Simulation summary

compound & space group & case & experiment & functional & theoretical energy band gap [eV] \\
\hline
orthorhombic Ag$_2$ScSbSe$_4$ & Cmme & - & - & DFT-PBEsol & 0.00 \\
tetragonal CuY$_2$PSe$_2$ & I$\bar{4}$m2 & - & - & hybrid DFT (HSE06) & 1.56 \\
HfTi2Pt4Sb4 & Fmm2 & - & - & AM05 & 0.79 \\
tetragonal LiSr$_2$AuO$_4$ & P4/mmm & -1% (001) biaxial strain & - & DFT (LDA) & 1.35 \\
monoclinic Ga$_4$NP$_2$As & Cm & - & - & HSE12 & 0.71 \\
monoclinic SbO$_2$IF$_8$ & P2$_1$/c & under an applied pressure of 8 GPa & - & MS-B86bl & 3.09 \\
rhombohedral LaAlO$_3$ & - & +1.2% [1$\bar{1}$00]/[11$\bar{2}$0] shear strain & unstrained LaAlO3 (perovskite, R-3c): band gap 5.6 eV & MGGAC & 4.44 \\
Na2Fe2OSe2 & I4/mmm & spins 90° spiral & - & BLYP & 0.00 \\